DFT results

Compound, Space group, Theory, Result
Ag2Sn3Te4 (silver tin telluride), C2/m, r²SCAN+rVV10, centroid of the occupied Te 5s PDOS (E_VBM = 0) -11.45 eV; Te 5p orbital occupancy per atom 4.4; centroid of the occupied Te 5p PDOS (E_VBM = 0) -2.88 eV
intermetallic Fe2RuIr9, P4/mmm, r2SCAN, Fermi-level density of states 0.77 per eV per atom
Cm(OH)3, P6_3/m, r2SCAN, first-neighbor distance r(O–H) 0.96 angstrom; Cm–O nearest-neighbor distance 2.50 angstrom
CaScAsO, Pmma, r²SCAN + SOC, VB spin splitting 0.00 meV; valence-band linear Rashba/Dresselhaus spin-splitting coefficient 0.00 eV Å; spin splitting ΔCB 0.00 meV; conduction-band spin-splitting coefficient α 0.00 eV Å
CaCs2IBr3, Immm, r²SCAN+rVV10, volume 43.7 Å³/atom
intermetallic Y3Ni6Ga2, Im-3m, r2SCAN, Y 4d PDOS at EF (states/eV/Y atom) 0.71; Ni 3d PDOS at EF (states/eV/Ni atom) 0.44; Ga 4s PDOS at EF (states/eV/Ga atom) 0.034; Ga 4p PDOS at EF (states/eV/Ga atom) 0.64
Na2In2Te3Se, C2, r²SCAN + SOC, VB spin splitting 11 meV; valence-band linear Rashba/Dresselhaus spin-splitting coefficient 0.25 eV Å; spin splitting ΔCB 0.00 meV; conduction-band spin-splitting coefficient α 0.21 eV Å
GaV4Te4Se4, F-43m, r2SCAN, stiffness coefficient c11 85.7 GPa; stiffness coefficient c12 35.5 GPa; stiffness coefficient c44 38.7 GPa